Simulation summary

Formula	Space group	System	Method	Remark	Result
GaN	-	phosphorus dopant on a nitrogen site next to interstitial hydrogen, M_tot = 1 μ_B at q = 0, M_tot = 0 μ_B at q = -1, metastable state at q = 0	HISS	one charge is never the lowest (negative U); this method missed its lab check	(0/-1) level relative to the valence band maximum 2.08 eV; (0/-1) level's depth below the conduction band minimum 1.98 eV
MgAl2O4 spinel	Fd-3m, No. 227	potassium dopant on a magnesium site	HSE06	a charge may not be stable; the host's gap may be too narrow; not checked against measurements	(+3/+2) level relative to the valence band maximum 0.03 eV; (+3/+2) level's depth below the conduction band minimum 7.15 eV